Simulation summary

Calculations on SrAl2Ge2O8 [P-3] with hybrid DFT (HSE06) yield an average electron effective mass of 0.44 m_0.
With DFT (r2SCAN), we obtain for tetragonal BaZn$_{2}$GeAl [I4mm] (at the lattice parameters of BaZn$_{2}$GeSi) a density of states N(E) averaged over approximately E$_{F}$ ± 0.2 eV of 0.341 states/eV per atom.